DFT results

Crystal, Symmetry, Functional, Result
titanium ditelluride (TiTe2), "R-3m, #166", PBEsol + SOC, ħω_p 3.4 eV; Fermi velocity v_F (rms) 0.48 ×10⁶ m/s; density of states at the Fermi level for both spins 0.51 per eV per atom; λ_e-ph 0.45; electron–phonon transport coupling constant λ_tr 0.62; phonon energy at which the cumulative transport electron-phonon coupling reaches half its total 15 meV
In7Pt3, "Im-3m, #229", PBEsol + SOC, ħω_p 4.4 eV; Fermi velocity v_F (rms) 0.82 ×10⁶ m/s; logarithmic moment ω_ln of the Eliashberg function 10 meV; coupling-weighted RMS phonon energy 12 meV; EPC constant λ × second moment of the phonon energy ⟨ω²⟩ 36 meV²; phonon energy at 50% of the integrated e-ph coupling strength λ 10 meV
RhScSi2, "Pnma, #62", r²SCAN, ħω_p 2.5 eV; Fermi velocity v_F (rms) 0.48 ×10⁶ m/s; logarithmic moment ω_ln of the Eliashberg function 25 meV; coupling-weighted RMS phonon energy 29 meV; EPC constant λ × second moment of the phonon energy ⟨ω²⟩ 190 meV²; phonon energy at 50% of the integrated e-ph coupling strength λ 26 meV
Bi3Se4, "R-3m, #166", PBEsol + SOC, ħω_p 3.0 eV; Fermi velocity v_F (rms) 0.51 ×10⁶ m/s; density of states at the Fermi level for both spins 0.38 per eV per atom; λ_e-ph 0.70; electron–phonon transport coupling constant λ_tr 0.71; phonon energy at which the cumulative transport electron-phonon coupling reaches half its total 12 meV